Calculated properties

Within PBEsol, GeSi3 (Pmn21) is found to have a lattice constant a of 3.890 Å, a lattice constant b of 7.774 Å and a lattice constant c of 5.494 Å.

Within LDA, a sheet of WMo2S6 (Cm) (2 layers) is found to have a hole mass (harmonic mean over directions) of 1.080 m_e.

The (001) surface of SrZrO3 (Pnma) (8.6 Å film) was studied in rigid-ion Morse (force field), where its surface energy equals 1.86 J/m².

the Ru2Ir(0001) surface (P-3m1) (film thickness 13.2 Å) was studied in WC (remark: doubtful: it includes the strain energy of another functional's geometry), where its surface energy equals 3.16 J/m².